First-principles data

* gaseous Fe(triaz)3, triaz: 1,3-diisopropyltriazenido: ωB97M-V//PBE0-D3(BJ) (remark: a ground state's spin is unsure) energy of the sextet relative to the doublet 19.3 kJ/mol, energy of the quartet relative to the doublet 53.6 kJ/mol